{"formula": "Hf2TcIr", "sg": "Fm-3m", "xc": "r2SCAN meta-GGA", "ΔHf [eV/atom]": -0.93}